## copper(I) dicyanamide (CuC$_{2}$N$_{3}$) (space group Pnma), under an applied pressure of 4 GPa
r2SCAN meta-GGA results
longest C–neighbour distance in the first coordination sphere: 1.282 Å
volume change: -15.85 %

## C$_{6}$H$_{10}$S$_{2}$ (space group P2$_{1}$/c), ε$_{biax}$ = -0.75% in the (001) plane
HSE06+D3 results
longest C–neighbour distance in the first coordination sphere: 1.095 Å

## C$_{8}$H$_{7}$BrO$_{2}$ (space group P$\bar{1}$), ε$_{biax}$ = -1% in the (001) plane
r2SCAN+D3(BJ) results
longest C–neighbour distance in the first coordination sphere: 1.466 Å
out-of-plane strain ε$_{⊥}$ for the (001) orientation: 0.954 %

## C18H14O2Se2 (space group P-1), +0.75% biaxial strain in the (010) plane
r2SCAN+D3(BJ) results
longest C–neighbour distance in the first coordination sphere: 1.418 Å
out-of-plane strain ε$_{⊥}$ for the (010) orientation: -0.148 %

## C$_{3}$H$_{5}$N$_{3}$O$_{8}$ (space group Cmc2$_{1}$), ε$_{biax}$ = -1.5% in the (001) plane
r2SCAN+D3(BJ) results
longest C–neighbour distance in the first coordination sphere: 1.087 Å
out-of-plane strain ε$_{⊥}$ for the (001) orientation: 1.252 %

## C$_{8}$H$_{14}$O$_{4}$ (space group P1), ε$_{biax}$ = +0.5% in the (010) plane
rVV10 results
longest C–neighbour distance in the first coordination sphere: 1.542 Å
out-of-plane strain ε$_{⊥}$ for the (010) orientation: -0.707 %

## Ti$_{10}$B$_{5}$CSi$_{4}$ (space group Pm), [100] axis strained uniaxially by +1%
r2SCAN meta-GGA results
longest C–neighbour distance in the first coordination sphere: 2.237 Å
⟨ε$_{⊥}$⟩: -0.290 %

## C$_{4}$H$_{4}$GaI$_{3}$N$_{2}$ (space group P$\bar{1}$)
r2SCAN+D3(BJ) results
longest C–neighbour distance in the first coordination sphere: 1.083 Å

## C$_{12}$H$_{4}$F$_{4}$Cl$_{2}$O$_{2}$ (space group P$\bar{1}$), under an applied pressure of 3 GPa
r2SCAN+D3(BJ) results
longest C–neighbour distance in the first coordination sphere: 1.385 Å
volume change: -14.50 %

## C$_{8}$H$_{12}$ (space group C2/c), under an applied pressure of 4 GPa
r2SCAN+D3(BJ) results
longest C–neighbour distance in the first coordination sphere: 1.525 Å
volume change: -18.15 %

## C$_{18}$Br$_{6}$ (space group Fdd2), under an applied pressure of 4.5 GPa
r2SCAN+D3(BJ) results
longest C–neighbour distance in the first coordination sphere: 1.382 Å
volume change: -18.19 %

## C$_{12}$H$_{16}$NiO$_{2}$S$_{8}$ (space group P$\bar{1}$), under an applied pressure of 4 GPa
r2SCAN+D3(BJ) results
longest C–neighbour distance in the first coordination sphere: 1.387 Å
volume change: -16.41 %